DFT results

ZnCo₂Lu₃ (P4/mmm, no. 123), fixed Y₃Co₂Zn cell / DFT-PBEsol / electronic DOS in a window of about ±0.2 eV centered on the Fermi energy 0.578 states/eV per atom / spin polarization near the Fermi level 6.24 % / polycrystalline shear modulus in the Voigt-Reuss-Hill approximation 42.33 GPa / Hill-averaged Young's modulus 104.4 GPa / C11 136.6 GPa / C12 26.69 GPa
Sc₆Mg₂O (Fm3̄m, no. 225), biaxially strained by -4.5% in the (110) plane, cell otherwise fixed / hybrid DFT (HSE06) / electronic DOS in a window of about ±0.2 eV centered on the Fermi energy 0.662 states/eV per atom / strain-induced change in total energy 48.35 meV/atom / average in-plane stress (tensile positive) -9.128 GPa
Pb₃AlPd₂ (Fmm2, no. 42) / HSEsol / electronic DOS in a window of about ±0.2 eV centered on the Fermi energy 0.333 states/eV per atom
NbMoCo (P3m1) / mBEEF / electronic DOS in a window of about ±0.2 eV centered on the Fermi energy 0.878 states/eV per atom / average Fermi velocity 3.700 10⁵ m/s / spin polarization near the Fermi level -8.20 % / max. atomic spin moment m_s 1.661 μB
Hf3Ni3Ge2Si (P-62m), +3.6% biaxial strain in the (10-10) plane, other dimensions held / MS-B86bl / electronic DOS in a window of about ±0.2 eV centered on the Fermi energy 0.490 states/eV per atom
Fe₆Si (R3̄m, no. 166), P = 7.5 GPa / OFR2 / electronic DOS in a window of about ±0.2 eV centered on the Fermi energy 0.831 states/eV per atom / spin polarization near the Fermi level 27.19 % / max. atomic spin moment m_s 2.256 μB
AlPbMn₂ (P4/mmm, no. 123), fixed Mn₂GaAl cell / DFT (r2SCAN) / electronic DOS in a window of about ±0.2 eV centered on the Fermi energy 0.524 states/eV per atom / average Fermi velocity 4.583 10⁵ m/s / spin polarization near the Fermi level -48.33 % / max. atomic spin moment m_s 3.099 μB
Mo₅NbTa₄ (P4/mmm, no. 123) / DFT (LDA) / electronic DOS in a window of about ±0.2 eV centered on the Fermi energy 0.654 states/eV per atom